1. I4/mmm TiAl3(101) on P42/mnm MnF2(101): r2SCAN+rVV10 (remark: this method failed a lab check: work of separation) work of separation 1.16 J/m²
2. Er3Si5/Si (111) stack, with Zr segregated at the interface: r²SCAN interface energy -0.19 J/m²
3. trigonal CdAs2O6 (10-10)/tetragonal HfO2 (001) interface: r2SCAN+rVV10 work of separation 2.76 J/m², shortest distance across 1.85 Å, interface dipole 2.38 eV
4. R-3c NdAlO3(0001) on P63/mmc MoS2(0001): r2SCAN+rVV10 with HSE06 band edges (remark: 4f levels left out) valence offset (film less substrate) -1.81 eV, conduction offset (film less substrate) 2.42 eV